Calculations on nitrogen trapped by the carbon vacancy in WC [No. 187] (N adjacent to 6 W and 2 C, including the cost of creating the C vacancy, relative to gas-phase N2 and pure carbon) with r2SCAN+rVV10 on rescaled r2SCAN geometries (remark: not checked against measurements) yield a solution energy E_sol excluding zero-point energy of -1.30 eV and a zero-point-corrected dissolution energy (zero-point term from r²SCAN) of -1.28 eV.
With rev-vdW-DF2, we obtain for H2O adsorbed on Mo(110) precovered with 2.3 (EtCp) per nm² (1.75 nm² cell) (remark: this method missed its lab check on clean surfaces) an adsorption energy E_ads (negative = bound) of -0.31 eV.
Calculations on substitutional Nb on the Cu site in amorphous Cu50Ta50 (mean across local environments, one per site) with PBEsol on r2SCAN geometries (remark: not checked against measurements; a learned potential made the glass; only 2 sites gave a value) yield an E_sub with μ_Nb and μ_Cu set to the bulk elements of 0.60 eV.
With rev-vdW-DF2 on r2SCAN+rVV10 geometries, we obtain for one CH4 molecule in GeS2 with an amorphous structure (lowest-energy site in one cell, centered 3.28 Å from the nearest atom of the pristine glass, shortest contact H–S 2.98 Å) (remark: not checked against measurements; a learned potential made the glass) a dissolution energy (referenced to the free gas, negative if favorable) of -0.28 eV.
With r2SCAN, we obtain for Hf on Nb's site in NbSi2 [P6222] a net Bader charge of hafnium of 1.36 e, a Hf site moment, m(Hf) of 0 μB, a relaxation volume ΔV_rel of 3.9 Å3, a shortest hafnium-silicon distance of 2.64 Å and a shortest hafnium-niobium distance of 3.24 Å.
Calculations on the reaction Rh(EtCp)(cod)* → Rh(cyclo[CH2CH2CHCHCH2CHCHCH])(EtCp)* + H* on Rh(111) precovered with 10.2 H per nm² (1.57 nm² cell, cod: 1,5-cyclooctadiene) with rev-vdW-DF2 (remark: this method missed its lab check on clean surfaces' barriers; any barrier to entering the layer is left out) yield an apparent activation barrier, referenced to the gas-phase reactant of -0.83 eV.
With r2SCAN on HSE06 geometries, we obtain for Ge on Al's site next to Zr on Al's site in alpha-Al2O3 [R-3c] (charge -1, spin 1/2, about C3 symmetry, nucleus: Zr with 6 O at 2.01 to 2.18 Å, part of the defect, 2.68 Å from the atom with the most spin) a quadrupolar coupling constant of ⁹¹Zr of -9.99 MHz and a Voronoi spin population of the atom of 0.192 electrons.
Calculations on interstitial W in zinc-blende GaAs [F-43m] (charge +1, spin 1/2, about C3v symmetry, nucleus: As with 4 Ga at 2.46 to 2.50 Å and 1 W at 2.89 Å, 2.89 Å from the atom with the most spin, mean of 3 alike) with PBEsol on HSE06 geometries yield a ⁷⁵As nuclear quadrupole coupling constant of 66.7 MHz and a Voronoi spin population of the atom of 0.004 electrons.
Calculations on the Ti-Al pair (TiHf–AlSi) in HfSiO4 [No. 141] (charge +1, spin 1, about C1 symmetry, nucleus: Al with 4 O at 1.69 to 1.80 Å, part of the defect, 1.8 Å from the atom with the most spin) with PBEsol on HSE06 geometries (remark: the isotropic part lacks core polarization) yield an isotropic hyperfine parameter a for ²⁷Al of -16.7 MHz and a ²⁷Al dipolar hyperfine coupling b (A∥ = a_iso + 2b) of 0.54 MHz.
Calculations on the reaction Co(CO)3(NO) → Co(CO)2(NO)* + CO (neutral ligand's displacement) on m-HfO2(-111) surface with mixed hydroxylation, 2.3 bridging and 2.3 terminal OH per nm² (surface supercell of 1.31 nm²) with r2SCAN+rVV10 yield a length of the newly formed Co-O bond in the product of 1.99 Å.
With r2SCAN+rVV10, we obtain for a N dopant on a S site (NS) in Ge4Se3S [No. 2] (ordered alloy) an unpaired-electron count n_unp at a net charge of 0 of 1 and an unpaired-electron count n_unp at a net charge of -1 of 0.0.
Calculations on As on Ga's site in free-standing monolayer GaSe with HSE06 (remark: a lower bound, as the guest's own compounds aren't counted; not checked against measurements) yield an E_f(q = 0), Ga-rich, μ_As = μ(solid As) of 2.41 eV and an E_f(q = 0), Se-rich, μ_As = μ(solid As) of 1.00 eV.